Simulation summary

With DFT-r2SCAN, we obtain for Pt4GaAl (Cmcm) an unsigned quadrupole coupling constant (QCC) of Al of 12.0 MHz and a highest-frequency Al NQR line of 3.40 MHz.
With r²SCAN+rVV10, we obtain for Hf3TeCl7 (Cm) an E_form of -1.86 eV atom⁻¹.
Calculations on CaY2Pt (Cmcm) with DFT-r2SCAN yield a D(EF) of 0.91 per eV per atom.
With DFT-r2SCAN, we obtain for YFeSn3 (Amm2) a magnetic moment of 0.00 μ_B/atom.
Calculations on Au3Ga2Bi2 (C2/m) with DFT-r2SCAN yield a Vzz(Ga) of -7.97 ×10²¹ V/m², a Ga quadrupolar asymmetry parameter ηQ of 0.35, an unsigned quadrupole coupling constant (QCC) of Ga of 33.0 MHz, a highest-frequency Ga NQR line of 16.8 MHz, a Vzz(Bi) of 22.4 ×10²¹ V/m² and a Bi quadrupolar asymmetry parameter ηQ of 0.62.
With DFT-r2SCAN, we obtain for Pd6ZnSb (P4/mmm) an unsigned quadrupole coupling constant (QCC) of Sb of 18.7 MHz and a highest-frequency Sb NQR line of 5.61 MHz.
Calculations on KNaHgS2 (Cmme) with r²SCAN+rVV10 yield a me* along b of 0.27 m_0, an electron effective mass along [001] of 0.54 m_0 and an a-axis electron effective mass of 0.70 m_0.
With r²SCAN+rVV10, we obtain for indium zinc sulfide (R3m) an effective mass of holes in the a–b plane of 0.54 m_0.